RPBE//rev-vdW-DF2 run on dissociation of Zn(C₂H₅)(hfac)* into Zn(C₂H₅)* and hfac* on Rh(111), hfac: hexafluoroacetylacetonate (remark: the reactant is unbound in this method, so this means little) finished: transition-state energy relative to the adsorbed reactant = 0.01 eV
scalar-relativistic ωB97M-V run on isolated system of one neutral vanadium atom and one neutral indium atom, lowest electronic state found, relative to the separated-atom limit (remark: not checked against measurements) finished: pair interaction energy at an interatomic distance of 1.2 Å = 68.19 eV, pair interaction energy at an interatomic distance of 1.3 Å = 45.51 eV, pair interaction energy at an interatomic distance of 1.4 Å = 30.54 eV, pair interaction energy at an interatomic distance of 1.5 Å = 20.57 eV, pair interaction energy at an interatomic distance of 1.6 Å = 13.90 eV, pair interaction energy at an interatomic distance of 1.8 Å = 5.884 eV
rev-vdW-DF2 run on Al(CH3)Cp adsorbed on Al/Rh-terminated RhAl(110) finished: smallest bond length between Al of the adsorbate and Rh of the surface = 2.52 Å, shortest bond between an Al atom of the adsorbate and an Al atom of the surface = 2.59 Å, smallest bond length between C of the adsorbate and Rh of the surface = 2.26 Å, smallest bond length between C of the adsorbate and Al of the surface = 2.26 Å, longest Al-C bond length in the adsorbate = 2.29 Å, longest C-C bond length in the adsorbate = 1.51 Å
DFT-PBEsol run on a stack of amorphous HfO2 between Pt(111) electrodes, interface 2 (remark: one small model of the interface; the same calculation in HSE06 failed its lab check) finished: E_CBM(oxide) − EF = 2.53 eV
DFT-r2SCAN run on V_O with added N near the a-Al₂O₃/a-In₃GaZn₂O₈ interface, depth in a-In₃GaZn₂O₈ = 6.7 Å, relative to interface 2 (remark: one site in one model; a metastable level in HSE06; the glass itself may hold the carrier; includes a wider rearrangement of the stack; the same calculation in HSE06 missed its lab check) finished: ε(+3/+2) − E_VBM, a-In₃GaZn₂O₈ = 0.49 eV, ε(+2/+1) − E_VBM, a-In₃GaZn₂O₈ = 0.82 eV
r²SCAN + Boltzmann transport with a constant mean free path run on Rb₂Au₃ (space group Immm), r2SCAN-optimized geometry with lattice parameters a < b < c (remark: not checked against measurements) finished: transverse ordinary magnetoresistance Δρ/ρ0 (three-axis mean, B × mean free path = 100 T·nm) = 1.0 %, transverse ordinary magnetoresistance Δρ/ρ0 (three-axis mean, B × mean free path = 1000 T·nm) = 24 %, longitudinal orbital MR (three-axis average, field × mean free path = 100 T nm) = 0.47 %, longitudinal orbital MR (three-axis average, field × mean free path = 1000 T nm) = 8.7 %
scalar-relativistic ωB97M-V run on isolated system of one neutral argon atom and one neutral rubidium atom, lowest electronic state found, relative to the separated-atom limit (remark: not checked against measurements) finished: pair interaction energy at an interatomic distance of 0.2 Å = 12077.6 eV, pair interaction energy at an interatomic distance of 0.25 Å = 7388.2 eV, pair interaction energy at an interatomic distance of 0.3 Å = 4826.2 eV, pair interaction energy at an interatomic distance of 0.35 Å = 3343.6 eV, pair interaction energy at an interatomic distance of 0.4 Å = 2417.1 eV, pair interaction energy at an interatomic distance of 0.45 Å = 1744.1 eV
r²SCAN+rVV10 run on an adatom of Cl on free-standing monolayer 1T-ZrSe2 (remark: such values missed their lab check) finished: trap level Et − Ev (1+/1-) = 0.11 eV, trap depth Ec − Et (1+/1-) = 0.73 eV, ε(+1/-1) − E_vac = -5.88 eV
DFT-r2SCAN run on alpha-quartz SiO₂ (space group P3₂21), Sb-on-Si substitution (Sb_{Si}), net charge +1 e (remark: such values missed their lab check) finished: ΔEB(O 1s) relative to the perfect crystal (initial state, mean of 4 atoms 1.9 Å from the defect centre) = 2.21 eV, O 1s initial-state CLS (binding-energy scale, perfect-crystal reference) of one atom at a distance of 3.4 Å from the defect centre = 1.04 eV, initial-state ΔEB(O 1s) w.r.t. perfect crystal (avg. of 2 atoms at r = 3.5 Å from defect center, lower-valued of 2 site types at this r) = 0.85 eV, average initial-state O 1s core-level shift (CLS, binding-energy scale) from pristine bulk for 3 atoms in the shell 3.5 Å from the defect center, higher in value of the shell's 2 environments = 1.00 eV, O 1s initial-state CLS (binding-energy scale, perfect-crystal reference) of one atom at a distance of 4.0 Å from the defect centre = 0.89 eV
harmonic transition-state theory on optB88-vdW//rev-vdW-DF2 run on decomposition of adsorbed Al(CH₃)₂ to adsorbed Al(CH₃) and adsorbed CH₃ on the Ru(101̄5) surface (remark: the same calculation in rev-vdW-DF2 missed its lab check on barriers) finished: log10 of the forward rate constant in s⁻¹ at 200 °C = 12.6, log10 of the forward rate constant in s⁻¹ at 300 °C = 12.7, log10 of the forward rate constant in s⁻¹ at 400 °C = 12.7, log10 kb (s⁻¹ per site, unit coverages) at 300 °C = 7.1
scalar-relativistic ωB97M-V run on isolated system of one neutral nitrogen atom and one neutral sodium atom, lowest electronic state found, relative to the separated-atom limit (remark: not checked against measurements) finished: pair interaction energy at an interatomic distance of 1.3 Å = 6.422 eV, pair interaction energy at an interatomic distance of 1.4 Å = 4.426 eV, pair interaction energy at an interatomic distance of 1.5 Å = 2.444 eV, pair interaction energy at an interatomic distance of 1.6 Å = 1.090 eV, pair interaction energy at an interatomic distance of 1.8 Å = -0.294 eV, pair interaction energy at an interatomic distance of 2 Å = -0.970 eV
ωB97M-V//ωB97X-D3(BJ) run on removal of one fluorine atom from an isolated BF₃ molecule to leave BF₂ (remark: not checked against measurements) finished: bond cleavage energy at 0 K = 7.34 eV
rev-vdW-DF2//r²SCAN+rVV10 run on bare (111) face of copper, dichlorobis(cyclopentadienyl)hafnium adsorbed on a full inhibitor layer of butanethiol (bound by BuSH → C4H9S* + ½ H2; 6.1 per nm²), slab cell with a surface area of 1.48 nm² (remark: not checked against measurements) finished: non-dissociative adsorption energy (negative if bound) = -0.43 eV
transition-state theory on r²SCAN+rVV10 run on non-crystalline SiO₂ with 1 mol of OH per 6 mol of Si (simulation cell Si₃₆O₇₅H₆), one H2O molecule, at one supercell's bottleneck, ringed by 7 Si and 7 O atoms and centred 2.04 Å from the nearest atom of the empty host, with a closest H–O contact of 1.97 Å (remark: not checked against measurements; the glass is a bond-switching model; uncertain by an order of magnitude or more; a real film may be far more permeable) finished: log10(P in mol/m/s/Pa) for the given cell, dilute-gas regime, 200 °C = -17.0, log10(P in mol/m/s/Pa) for the given cell, dilute-gas regime, 400 °C = -16.4
r²SCAN+rVV10 run on Si(100) (2×1) reconstructed surface with every dimer atom capped by one H, reaction SiH4 → SiH3* + H* (opening one of the surface's Si-Si bonds), slab cell with a surface area of 1.18 nm² finished: Si-Si separation at the saddle point (bond formed in the reaction) = 3.02 Å, dTS(H–Si) of the bond formed in the reaction = 1.66 Å, dTS(Si–H) of the bond cleaved in the reaction = 1.57 Å, Si-Si separation in the transition state, bond broken in the reaction = 3.34 Å, lower limit of the transition-state imaginary frequency = 303 cm^-1, ΔE_ZPE of the transition state with respect to the isolated reactants = -0.01 eV
r²SCAN-D4//ωB97X-D3(BJ) run on gaseous MoCp(OMe)2⁻, triplet, anion of: (cyclopentadienyl)dimethoxomolybdenum finished: singlet energy relative to the triplet (without ZPE) = 0.20 eV